At the PBEsol+DMFT level, CuRhTe<sub>4</sub> (space group P2/m) (at 4 GPa) shows a largest lasting magnetic moment of any d shell in the paramagnetic regime of 0.045 μ_B, an instantaneous d-shell moment (maximum over sites) of 1.134 μ_B and a quasiparticle mass enhancement factor m*/m<sub>b</sub> of 1.017.
According to DFT-PBEsol, Cu<sub>2</sub>LaCaAs<sub>2</sub> (space group P-3m1) has an elastic constant C<sub>44</sub> of 45.55 GPa, a Drude ħω_p (rms average over x, y and z) of 2.688 eV, a Drude ħω_p (ab-plane component) of 3.116 eV, a Drude ħω_p (c-axis component) of 1.502 eV, a direction-averaged ρλ of 28.02 10⁻¹⁶ Ω m² and a basal-plane ρλ of 21.11 10⁻¹⁶ Ω m².
According to DFT-PBEsol, WFe5 (space group P-62m) (on the lattice of WNi5) (remark: without LO-TO splitting) has a maximum zone-center phonon frequency (no LO-TO splitting) of 287 cm^-1.
According to GAM, BaSr2NiS4 (space group C2/c) (remark: not the ground state) has a maximum local spin moment of 1.046 μ_B.
At the SCAN level, TaHfF<sub>6</sub> (space group Fm-3m) (remark: doubtful: a missing or small moment may come from starting with too little spin, or none) shows a DOS within ~0.2 eV of E<sub>F</sub> of 1.070 states/eV per atom.
According to DFT-HSE06, TiPbSe<sub>3</sub> (space group P4mm) has a ρ of 5.711 g/cm^3, an average nearest-neighbor distance of 2.515 Å, an a-axis length of 4.885 Å, a length of lattice vector c of 5.995 Å and an avg. 1NN shell distance (Se site) of 2.504 Å.
At the DFT-PBEsol level, AuScGe (space group P6<sub>3</sub>mc) (-0.5% uniaxial strain along [11-20]) shows a DOS within ~0.2 eV of E<sub>F</sub> of 0.312 states/eV per atom, an E(ε) − E(0) of 0.178 meV/atom and a tension-positive uniaxial stress of -0.627 GPa.
At the DFT-r2SCAN level, GaTlAg<sub>2</sub>O<sub>4</sub> (space group P-3m1) (remark: without LO-TO splitting) shows a maximum zone-center phonon frequency (no LO-TO splitting) of 648 cm^-1.
According to DFT-HSE06, GaPtHf (space group P6<sub>3</sub>/mmc) has a lowest ω<sub>opt</sub>(Γ) (< 0 if imaginary) of 32.95 cm^-1.
According to DFT-PBEsol, MgHg<sub>2</sub>CdTe<sub>4</sub> (space group I-4) has a compression modulus of 40 GPa.
According to DFT-PBEsol, In<sub>8</sub>TaHf<sub>3</sub> (space group I4/mmm) has a DOS within ~0.4 eV of E<sub>F</sub> of 0.576 states/eV per atom, a largest normal-mode wavenumber at the simulation cell's Brillouin-zone center of 166.5 cm^-1 and a formation energy referenced to the P4/mmm phases of HfIn<sub>2</sub> and TaIn<sub>2</sub> of -0.445 meV/atom.
According to DFT-r2SCAN, Mg<sub>4</sub>ClF<sub>7</sub> (space group Pm) has an average nearest-neighbor distance of 2.034 Å, an a-axis length of 5.405 Å, a cell length b of 3.157 Å, a β angle of the conventional unit cell of 99.86 degrees and an avg. 1NN shell distance (Mg site) of 2.098 Å.